Task: estimate the mBEEF result for a neutral missing Si atom in Cu1 Ni1 Si2 Y1 (#119) (25-atom supercell).
Answer: density of states within about 0.4 eV of the Fermi energy 0.453 states/eV per atom

Q: What does MS-B86bl give for a neutral missing Nb atom (site 2 of 2) in N3 Nb2 Zr1 (#155) (48-atom supercell)?
A: The density of states within about 0.4 eV of the Fermi energy is 0.311 states/eV per atom.

Q: What does PBEsol give for a neutral Al-on-Ru antisite in Al4 Cu1 Ru1 (#139) (24-atom supercell)?
A: The density of states within about 0.4 eV of the Fermi energy is 0.394 states/eV per atom.

Task: estimate the HISS result for Sc6O (P-31m).
Answer: density of states within about 0.4 eV of the Fermi energy 1.063 states/eV per atom

Q: What does vdW-DF2 give for an In atom occupying a Zn lattice site in Ba1 Sr2 Zn1 (#12) (substituted fraction x = 1/8)?
A: The density of states within about 0.4 eV of the Fermi energy is 1.056 states/eV per atom.

Task: estimate the r²SCAN+SOC result for a Zr atom occupying a Hf lattice site (site 1 of 2) in Hf2 N3 Ti1 (#11) (25% Zr substitution).
Answer: density of states within about 0.4 eV of the Fermi energy 0.354 states/eV per atom

Task: estimate the LDA result for F substituting for B in AlB2-type ScB2 (P6/mmm) (1 in 16).
Answer: density of states within about 0.4 eV of the Fermi energy 0.300 states/eV per atom

Task: estimate the r2SCAN result for C1 Co2 Fe1 Sc1 (#123).
Answer: density of states within about 0.4 eV of the Fermi energy 0.526 states/eV per atom, spin polarization near the Fermi level 10.81 % and maximum atom-resolved spin moment 1.081 μB

Task: estimate the PBEsol result for a Cu atom occupying a Zn lattice site in Y3 Zn1 (#123) (substituted fraction x = 1/8).
Answer: density of states within about 0.4 eV of the Fermi energy 1.238 states/eV per atom

Task: estimate the BEEF-vdW result for a neutral missing Ga atom (5-fold site) in Au4 Ga3 Y2 Zn1 (#115) (30-atom supercell).
Answer: density of states within about 0.4 eV of the Fermi energy 0.521 states/eV per atom

Q: What does SCAN+rVV10 give for neutral O at an interstitial site in Mo1 Si3 Ti4 (#65) (32-atom supercell)?
A: The density of states within about 0.4 eV of the Fermi energy is 0.703 states/eV per atom.

Task: estimate the r²SCAN+SOC result for a neutral missing W atom (site 2 of 2) in Al12 Mo1 Ti1 W2 (#25) (32-atom supercell).
Answer: density of states within about 0.4 eV of the Fermi energy 0.316 states/eV per atom

Q: What does r²SCAN+rVV10 give for a neutral missing Ru atom (site 1 of 2) in Nb5 Ru3 (#123) (32-atom supercell)?
A: The density of states within about 0.4 eV of the Fermi energy is 1.052 states/eV per atom.

Task: estimate the LDA result for a Li atom occupying a Cu lattice site in Cu3 Ge1 (#194) (substituted fraction x = 1/18).
Answer: density of states within about 0.4 eV of the Fermi energy 0.268 states/eV per atom

Q: What does r²SCAN+rVV10 give for a neutral missing Ti atom in Co2 Cr1 Ti1 (#123) (32-atom supercell) (remark: doubtful)?
A: The density of states within about 0.4 eV of the Fermi energy is 0.634 states/eV per atom, the spin polarization near the Fermi level is 39.48 %, the net spin magnetic moment per cell is 30.45 μB and the maximum atom-resolved spin moment is 2.295 μB.

Q: What does r2SCAN give for an Ag atom occupying a Cu lattice site in Cu1 Rh3 Y2 (#166) (substituted fraction x = 1/4)?
A: The density of states within about 0.4 eV of the Fermi energy is 0.708 states/eV per atom.

Q: What does MS-PBEl give for a Na atom occupying a Ta lattice site in L21 TaCo2Al (substituted fraction x = 1/8)?
A: The density of states within about 0.4 eV of the Fermi energy is 0.316 states/eV per atom, the spin polarization near the Fermi level is 80.98 %, the net spin magnetic moment per cell is 12 μB and the maximum atom-resolved spin moment is 0.995 μB.

Q: What does SCAN+rVV10 give for Ir3 Zn7 (#2)?
A: The density of states within about 0.4 eV of the Fermi energy is 0.295 states/eV per atom.

Q: What does HSE06 give for a neutral missing Zr atom in As4 La2 Sc1 Zr1 (#10) (32-atom supercell)?
A: The density of states within about 0.4 eV of the Fermi energy is 0.160 states/eV per atom.

Q: What does PBEsol give for a neutral Ti vacancy in Sr2TiAlO6 (Fm-3m) (40-atom cell)?
A: The density of states within about 0.4 eV of the Fermi energy is 0.744 states/eV per atom.

Task: estimate the SCAN+rVV10 result for neutral H at an interstitial site in 6R-CaSi2 (#166) (24-atom supercell) (remark: doubtful).
Answer: density of states within about 0.4 eV of the Fermi energy 0.228 states/eV per atom

Task: estimate the mBEEF result for O2 Zn1 (#225).
Answer: density of states within about 0.4 eV of the Fermi energy 1.139 states/eV per atom

Task: estimate the LDA result for Cl substituting for Se (next to 3 Cu and 1 Si) in Cu2SiSe3 (Imm2) (1 in 15).
Answer: density of states within about 0.4 eV of the Fermi energy 0.132 states/eV per atom

Q: What does PBEsol give for a neutral Zn vacancy (next to 2 Mg, 1 Ni and 9 Zn) in MgNiZn11 (P-1) (26-atom cell)?
A: The density of states within about 0.4 eV of the Fermi energy is 0.304 states/eV per atom.

Q: What does r²SCAN+SOC give for a neutral Al interstitial in Zr3AlO (Cmcm) (30-atom cell)?
A: The density of states within about 0.4 eV of the Fermi energy is 0.555 states/eV per atom.

Q: What does HISS give for a Cu atom occupying an Au lattice site in Au1 Pd2 Se3 (#164) (substituted fraction x = 1/6)?
A: The density of states within about 0.4 eV of the Fermi energy is 0.173 states/eV per atom.

Task: estimate the PBEsol result for a neutral La interstitial in B1 La2 Pd6 Sn1 (#12) (30-atom supercell).
Answer: density of states within about 0.4 eV of the Fermi energy 0.429 states/eV per atom

Q: What does PBEsol give for Ga1 Ru3 (#194) (remark: doubtful: the average over energy may be far from the value at the Fermi level itself, and can even change the other way)?
A: The density of states within about 0.4 eV of the Fermi energy is 1.296 states/eV per atom.

Task: estimate the r²SCAN+rVV10 result for Hf2Cr3Mn (R-3m).
Answer: density of states within about 0.4 eV of the Fermi energy 0.699 states/eV per atom

Task: estimate the r2SCAN result for Al1 Au6 Ga2 Sr3 Zn3 (#22).
Answer: density of states within about 0.4 eV of the Fermi energy 0.431 states/eV per atom and mixing energy relative to SrAu2ZnGa and SrAu2ZnAl in the I-4m2 structure -1.228 meV/atom

Q: What does rev-vdW-DF2 give for Nb substituting for Hf (12-fold site) in Hf6GeAs2 (P31m) (1 in 18)?
A: The density of states within about 0.4 eV of the Fermi energy is 0.542 states/eV per atom.

Task: estimate the HSEsol result for Ru substituting for Ni (site 1 of 3) in Pt5Ni3Si8 (Pm) (1 in 6).
Answer: density of states within about 0.4 eV of the Fermi energy 0.177 states/eV per atom